formula	symmetry	case	functional	remark	result
hydroxylated (-111) surface of monoclinic HfO2 with 2.3 terminal and 2.3 bridging OH groups per nm²	-	surface Hf atom (bonded to 6 O, and to O of the adsorbate; 1.9 Å below the adsorbate-free surface's top heavy atom; one of 2 alike) beside intact adsorbed CoCp(CO)2, at a coverage of 0.76/nm²	PBEsol ΔSCF on r2SCAN+rVV10 geometries	its lab check passed, but had no case like this; a bond of the surface opens; less sure, as electrons probably drifted into a level that the hole pulls down; less sure for a transition metal in a compound	Hf 4f7/2 relative binding energy (substrate line set to zero) 0.14 eV
4H-silicon carbide	No. 186	H interstitial defect (H_i), 4H structure, charge state +1, electron-phonon scattering not included, defect density 1e20 cm^-3	PBEsol (partly with r2SCAN force constants) + T-matrix and Boltzmann transport	the same calculation in r2SCAN missed its lab check on dopants that give free carriers; the defect's scattering is probably a little low; rough, as an atom is too loosely held to be harmonic; rough, as it relaxed to another structure than r2SCAN's; that move may be an artifact of one k-point; rough, as its distortion may be an artifact of one k-point	mean phonon scattering rate at 2 THz due solely to defect-induced IFC changes 0.038 ns⁻¹; mean phonon scattering rate at 3 THz due solely to defect-induced IFC changes 0.23 ns⁻¹; mean phonon scattering rate at 4 THz due solely to defect-induced IFC changes 1.0 ns⁻¹; mean phonon scattering rate at 6 THz due solely to defect-induced IFC changes 33 ns⁻¹; mean phonon scattering rate at 8 THz due solely to defect-induced IFC changes 57 ns⁻¹; mean phonon scattering rate at 12 THz due solely to defect-induced IFC changes 58 ns⁻¹